DFT results

formula, symmetry, method, remark, formation energy from the elements [eV per atom], experiment
tetragonal BiOBr, P4/nmm, HSE06 hybrid DFT, doubtful: it includes the strain energy of another functional's geometry, -1.16, formation enthalpy = -297 kJ/mol
Mg4SnSiO8, I-4, r²SCAN+D3(BJ)-ATM, -, -2.67, -
TaZnGe2, P4/nmm, r²SCAN+SOC, -, 0.02, -
MoNb2CN2, I4/mmm, HSE06 hybrid DFT, -, -0.64, -
Na2MgSnBr6, "R3, #146", DFT (PBEsol), -, -1.41, -
AuBiO4, I-4, DFT (PBEsol), doubtful: two programs disagree under PBEsol, -0.38, -
SnGe3Si6, "Imm2, #44", PET-MAD-S 1.6 (machine-learned potential), -, 0.04, -
ZrMn3CoCu, "R3m, #160", AM05, doubtful: it includes the strain energy of another functional's geometry, -0.03, -